DFT results

Within r2SCAN-D4/SMD//B3LYP-D4, the aq. reaction producing SiF$_3$(OH) + SiF(OH)$_3$ from HF + Si(OH)$_3$(OSiF$_3$) (purely implicit solvation in pure water, undissociated molecules at 1 M) (remark: checked against only a few measurements; the continuum hydrates HF too weakly) is found to have a change in Gibbs energy on reaction at 25 °C of -37.2 kJ/mol. the gas-phase dissociative electron attachment e⁻ + Co(CO)2(NO)(CNMe) → Co(CO)2(NO) + CNMe⁻ (as loosely held pieces) (CNMe: methyl isocyanide) was studied in B2GP-PLYP-D3(BJ)//ωB97X-D3(BJ) (remark: not checked against measurements), where its reaction threshold energy from thermochemistry at 0 K equals 1.98 eV. the dissociation of adsorbed CH$_3$CH$_2$OH into adsorbed CH$_2$CH$_2$OH and H on Cl-precovered Rh(111) (6.0 Cl atoms per nm²) (slab area 1.01 × 10⁻¹⁴ cm² per cell) was studied in rev-vdW-DF2, where its d$_{TS}$(C-H), breaking bond equals 1.58 angstrom, its ν‡ (magnitude of the imaginary frequency, fixed slab) equals 884 cm⁻¹, its Q$_{ads}$^TS (Bader, net) equals 0.08 e and its zero-point energy correction to the forward activation energy equals -0.16 eV. Within rev-vdW-DF2 on r2SCAN+rVV10 geometries, one CO2 molecule in amorphous SiBCN with 8% H (modelled as Si28B24N54C8H10) (at one cell's lowest site, centred 2.78 Å from the nearest atom of the undisturbed glass, closest contact O to H 2.41 Å) (remark: not checked against measurements; the glass is a bond-switching model; for the intact gas, which may also react with the glass) is found to have an E(host + dissolved gas) − E(host) − E(free gas) of -0.53 eV. Within HSE06, an O vacancy holding one H (charge 0; as H on metal; the missing O was bonded to 3 In and 1 Ga; nearest metals In at 1.8 Å, In at 2.4 Å, Ga at 2.5 Å, In at 3.5 Å and In at 3.6 Å) in amorphous phase of In-Ga-Zn-O with 2:1:1 cation stoichiometry (remark: not checked against measurements; a learned potential made the glass) is found to have an energy with respect to the mean of the two adjacent charge states (positive means this state is never stable) of 0.63 eV. An O atom (bonded to 2 In and 1 Ga; to 2 In, 1 Ga and 1 Zn without the defect; 2.91 Å from the defect) at an O vacancy holding one H (charge -1; as H on metal; the missing O was bonded to 1 Ga and 2 Zn; nearest metals Ga at 1.8 Å, Zn at 2.1 Å, Zn at 2.6 Å, In at 2.9 Å and Ga at 3.1 Å) in low-density non-crystalline InGaZnO$_4$ (mass density 5.53 g/cm³) was studied in LAK on r2SCAN geometries (remark: such values missed their lab check; a learned potential made the glass; the structure isn't a minimum in HSE06; it may ionize in a larger cell; metals trap two of the electrons, and in HSE06 such forms are almost never as stable as charge +1; includes a lasting rearrangement of the glass), where its electric quadrupole coupling constant C_Q of the O-17 nucleus equals 4.87 MHz. Within r²SCAN, an In atom (neighbours O at 2.10, 2.14, 2.18 and 2.27 Å; H at 1.90 Å; nearest metal In at 3.27 Å; 1.9 Å from the defect) at an O vacancy holding one H (charge +1; as H on metal; the missing O was bonded to 3 In; nearest metals In at 2.1 Å, In at 2.2 Å, In at 2.3 Å, In at 3.5 Å and In at 3.8 Å) in amorphous phase of In-Ga-Zn-O with 10:1:1 cation stoichiometry (remark: not checked against measurements; a learned potential made the glass; without the cell's charged background, about 0.2 eV higher per unit of positive charge; with the core hole its sign may differ) is found to have an initial-state In 1s core-level binding energy shift relative to the In average in the defect-free film of 0.69 eV and a change in the atom's initial-state In 1s binding energy on introducing the defect of 0.48 eV. Within optB88-vdW//r2SCAN+rVV10, trichloro(cyclopentadienyl)hafnium adsorbed on a full inhibitor layer of acetic acid (bound by AcOH → C2H3O2* + ½ H2; 7.4 per nm²) on bare W(110) (1.48 nm² cell) (remark: not checked against measurements) is found to have a molecular adsorption energy (negative if bound) of -0.69 eV. A surface Ru atom (bonded to H, 6 Al and 4 Ru; level with the adsorbate-free surface's top heavy atom; one of 2 alike) beside reacted SiH2Cl2 (split into ClSi (on Ru), 2 × H (on Ru) and Cl (on Al and Ru)) on bare RuAl(110) (coverage 1.00 per nm²) was studied in PBEsol ΔSCF on r2SCAN+rVV10 geometries (remark: its lab check passed, but had no case like this; other products may be lower), where its Ru 3d5/2 CLS relative to the substrate component equals -0.05 eV. Within rev-vdW-DF2, the band of the Ge-O stretch of OH bonded to Ge (one mode per cell) at the reacting site after the step H2O(g) → OH* + H* (at the two atoms of one dimer (bare Ge and bare Ge)) on Si(001)-2×1 with all other surface sites capped by H (computational cell 2.4 nm² in area) (remark: not checked against measurements; the product may have lower forms) is found to have an IR intensity per cell with the field normal to the surface of 24 km/mol. Bis(2,4-dimethylpentadienyl)ruthenium adsorbed on a full inhibitor layer of bis(dimethylamino)dimethylsilane (bound by SiMe2(NMe2)2 → SiC6H17N2* + ½ H2; 1.9 per nm²), less one molecule per cell, on bare Ru(0001) (1.57 nm² cell) was studied in optB88-vdW//r2SCAN+rVV10 (remark: not checked against measurements), where its molecular adsorption energy (negative if bound) equals -0.26 eV. w-AlN with 12.5% of the cation sites occupied by Mg and 12.5% by Zr (dopants in every other c-plane only) (unstrained Al$_{36}$Mg$_6$Zr$_6$N$_{48}$ supercell) was studied in r2SCAN+rVV10, where its CN_eff(Al) equals 3.9, its average bond length of Al equals 1.905 angstrom, its CN_eff(Mg) equals 3.9, its average bond length of Mg equals 2.026 angstrom, its CN_eff(Zr) equals 3.9 and its average bond length of Zr equals 2.046 angstrom. A freestanding 0.57-nm-diameter nanowire oriented along the [111] direction of IrAl [Pm$\bar{3}$m] (10-atom Al$_5$Ir$_5$ repeat unit) was studied in r²SCAN (remark: not checked against measurements), where its per-atom excess energy E$_{exc}$ vs. bulk (0 K) equals 1.629 eV per atom and its excess energy normalized by the nominal surface area at 0 K equals 2.79 J m⁻². Within ωB97M-V//PBE0-D3(BJ), the gas-phase reaction NHCHCHNH → NHCHCN + H2 (remark: this method missed its lab check on main-group barriers) is found to have an activation enthalpy of an individual reaction step at 298 K of 403.9 kJ/mol. (Mg, Ta)-codoped w-GaN with Mg on 33.3% and Ta on 16.7% of cation sites (0 GPa, one Ga$_{24}$Mg$_{16}$Ta$_8$N$_{48}$ quasirandom supercell, spatially uniform +P to −P switching through P6_3/mmc) was studied in GGA-PBEsol (remark: not checked against measurements), where its ferroelectric switching barrier equals 99.3 meV per formula unit, its ΔE between final and initial polarization states, E$_{final}$ − E$_{initial}$, with dopants kept on their original sites equals -8.0 meV per formula unit and its P$_s$ along c (ΔP/2) equals 117.5 μC cm⁻². Within r²SCAN, Mo [Im-3m] (in shear on (110) along [1-10], other stresses relaxed) is found to have a lowest vibrational frequency of a small supercell strained 14% in shear (rigid translations removed, imaginary shown as negative) of 2.89 THz. A Zr dopant on a Hf site in hafnium(IV) silicate [I4$_1$/amd] was studied in DD-RSH-CAM (remark: less sure for a partly filled d or f shell), where its (0/−1) level relative to the valence band maximum equals 7.47 eV and its (0/−1) level's depth below the conduction band minimum equals 1.39 eV. The reaction [CO2]H* + RuO4 → [CO2]ORuO2(OH)* at a full inhibitor layer of HCOOH (bound by HCOOH + NH2* → CHO2* + NH3; 4.3 per nm²) on amorphous Si3N4 with 4.3 NH2 and 4.3 NH per nm² (1.16 nm² cell, gas at 10 Pa) was studied in transition-state theory on HSE06-D3(BJ)//r2SCAN+rVV10 (remark: not checked against measurements; its edge-sharing tetrahedra may be unusually reactive; one patch of a glass that a learned potential made; the slab has a lower form; with estimated vibrations), where its log10 of the site-normalised net rate (s⁻¹) at 150 °C, parallel reactions not considered equals -3.4, its log10 of the site-normalised net rate (s⁻¹) at 250 °C, parallel reactions not considered equals -2.9 and its log10 of the site-normalised net rate (s⁻¹) at 350 °C, parallel reactions not considered equals -2.4. Within HSE06 ΔSCF on HSE06+D3(BJ) geometries, an O atom (bonded to 1 O at 1.44 Å and 3 Hf at 2.29 to 2.32 Å; 1.4 Å from the defect's centre; 3.2 Å into the amorphous HfO2 from the interface) at an O dangling bond (backed by one Hf) (charge +1; 2.4 Å into the amorphous HfO2 from the interface) in a stack of monolayer MoS$_2$ capped with amorphous HfO$_2$ (remark: atoms' shifts narrowly missed their lab check; one small model of the interface; atoms move off their sites) is found to have a ΔE$_B$(O 1s) referenced to the average line position inside the a-HfO$_2$ layer without the defect of 2.80 eV. Within HSE06+rVV10 on r2SCAN+rVV10 geometries, one Ni atom on free-standing pristine monolayer 1H-WSe2, at 4% biaxial tension (where it lands, in a periodic sheet of 81 atoms) is found to have a HOMO energy relative to the vacuum level on the atom's side of -5.65 eV and a LUMO energy referenced to vacuum at the atom-bearing face of -4.17 eV. The 28 Ga atoms in amorphous phase of In-Ga-Zn-O with 2:2:1 cation stoichiometry (defect-free, melt-quenched sample 2) was studied in HSE06 on r2SCAN geometries (remark: such values missed their lab check; a learned potential made the glass), where its average absolute nuclear quadrupole coupling constant C_Q of ⁷¹Ga across all sites equals 16.4 MHz, its mean abs(C_Q) of ⁷¹Ga (21 sites, Ga–O CN = 4) equals 17.3 MHz and its mean abs(C_Q) of ⁷¹Ga (7 sites, Ga–O CN = 5) equals 13.6 MHz. A Pt dopant on a Si site in dinickel silicide [Pnma] was studied in r2SCAN + defect scattering theory (remark: not checked against measurements), where its isotropic average of the dilute-limit defect resistivity per at.% equals 23.3 μΩ cm per at.%, its a-axis residual resistivity per atomic percent in the dilute limit equals 22.5 μΩ cm per at.%, its specific residual resistivity along the b axis (dilute limit) equals 22.4 μΩ cm per at.% and its specific residual resistivity along the c axis (dilute limit) equals 25.0 μΩ cm per at.%. (In, La)-codoped w-AlN with In on 12.5% and La on 12.5% of cation sites (zero external stress, random alloy modelled by one Al$_{36}$In$_6$La$_6$N$_{48}$ SQS) was studied in r2SCAN+rVV10, where its average volume per cation equals 24.01 Å^3, its c/a equals 1.598 and its ⟨u⟩ equals 0.3829. Within LAK + Boltzmann transport with a constant relaxation time, Y$_3$AlC$_3$ [Pmma] (r2SCAN cell and atomic positions, with c > a > b) (remark: the same calculation in r2SCAN missed its lab check on Hall coefficients for a constant mean free path; without dispersion, so weakly bound layers or chains may lie too far apart; the mean Hall coefficient's sign depends on the scattering that is assumed; so anisotropic that a polycrystal's value can lie far from the mean) is found to have a low-field ordinary Hall constant at 295 K for a field applied along the a direction (positive if hole-like) of 0.785 ×10⁻¹⁰ m³/C, a weak-field ordinary Hall coefficient at 295 K with the magnetic field along the b axis of -4.39 ×10⁻¹⁰ m³/C, an ordinary Hall resistivity per unit field ρ$_H$/B at 295 K for weak B along c (negative for electron-like conduction) of -0.028 ×10⁻¹⁰ m³/C and a direction-averaged ordinary low-field Hall coefficient R$_H$ at 295 K (negative for electrons) of -1.21 ×10⁻¹⁰ m³/C.